Computed values

Formula	Symmetry	System	Method	Result
Nb2MoAlC2	P3m1	neutral C vacancy (site 4 of 4), 48-atom cell	BEEF-vdW	electronic DOS in a window of about ±0.4 eV centered on the Fermi energy 0.425 states/eV per atom
Sc3Ta2NbC6	-	(010) thin film, film thickness ca. 14 Å, Miller–Bravais indices {11-20} in the underlying hexagonal lattice	HISS	WF 4.0 eV